Within HSE06, BaNd2PtO5 (P4/mbm) (remark: 4f levels left out) is found to have a computed energy band gap of 3.8 eV. monoclinic Ca5SnS6 (C2/m, #12) was studied in HSE06, where its computed energy band gap equals 2.7 eV. Within r²SCAN, orthorhombic Fe2Ni3Al (Cmmm, #65) is found to have a computed energy band gap of 0.0 eV. Within HSE06, monoclinic Sr2AcUO6 (P21/c, #14) is found to have a computed energy band gap of 4.0 eV. orthorhombic Pd2AuAs (Cmcm, #63) was studied in HSE06, where its computed energy band gap equals 0.0 eV. Within HSE06, monoclinic C7H7ClCoN2O4 (C2/c, #15) is found to have a computed energy band gap of 4.4 eV. rhombohedral Rb2AlTe3O12 (R-3m, #166) was studied in HSE06, where its computed energy band gap equals 0.3 eV. cubic TiRhZnIn (F-43m, #216) was studied in HSE06, where its computed energy band gap equals 0.0 eV. Rb2ReF6 (P-3m1) was studied in HSE06, where its computed energy band gap equals 4.1 eV. monoclinic TlSb3S5 (P21/c, #14) was studied in HSE06, where its computed energy band gap equals 2.1 eV. Within HSE06, monoclinic Tl2PbGeCl6 (C2/m, #12) is found to have a computed energy band gap of 2.6 eV. orthorhombic NbIrSe4 (Pmn21, #31) was studied in HSE06, where its computed energy band gap equals 0.5 eV. Within HSE06, C8H16Ag2N8Pt (P-1) is found to have a computed energy band gap of 3.5 eV. triclinic C18H18Cl2O (P-1, #2) was studied in HSE06, where its computed energy band gap equals 5.1 eV. monoclinic Pu(SeO3)2 (P21/c, #14) was studied in HSE06, where its computed energy band gap equals 2.7 eV. PaZrI6 (P-31m) was studied in r2SCAN+rVV10, where its computed energy band gap equals 0.5 eV. Within r2SCAN+rVV10, orthorhombic In2S3 (Pbam, #55) is found to have a computed energy band gap of 1.6 eV. Experimentally, In2S3 (I41/amd) has a band gap of 2.1 eV. Within HSE06, orthorhombic Ti2IBr2Cl (Pmn21, #31) is found to have a computed energy band gap of 2.6 eV. Within HSE06, orthorhombic RbAuS (Cmcm, #63) is found to have a computed energy band gap of 2.9 eV. orthorhombic Sc(TeO3)F (Pnna, #52) was studied in HSE06, where its computed energy band gap equals 4.6 eV. Within r2SCAN+rVV10, triclinic C11H8N2 (P-1, #2) is found to have a computed energy band gap of 2.5 eV. Within HSE06, cubic Cs2ZnFe(CN)6 (Fm-3m, #225) is found to have a computed energy band gap of 6.0 eV. Within HSE06, orthorhombic La2CuAsS5 (Cmc21, #36) is found to have a computed energy band gap of 1.2 eV. monoclinic LiAuCl4 (C2/c, #15) was studied in HSE06, where its computed energy band gap equals 3.1 eV. triclinic C6H9CdCl2N3S (P-1, #2) was studied in r2SCAN+rVV10, where its computed energy band gap equals 3.4 eV. Within HSE06, CdTcO4I (C2/m) is found to have a computed energy band gap of 2.2 eV. tetragonal VNiPt2 (I4/mmm, #139) was studied in r²SCAN, where its computed energy band gap equals 0.0 eV. rhombohedral ZnMn4F10 (R-3m, #166) was studied in HSE06, where its computed energy band gap equals 4.9 eV. orthorhombic K3Al2Bi3 (Cmcm, #63) was studied in r2SCAN+rVV10, where its computed energy band gap equals 0.6 eV. Within HSE06, tetragonal AgGaSnS4 (I-4, #82) is found to have a computed energy band gap of 2.6 eV. Within GW (G0W0@r2SCAN), BaI2·2H2O (C2/c) is found to have a computed energy band gap of 6.0 eV. rhombohedral Ti2GeC (R-3m, #166) was studied in r²SCAN, where its computed energy band gap equals 0.0 eV. As measured, Ti2GeC (MAX phase) has a band gap of 0 eV (metallic, no gap).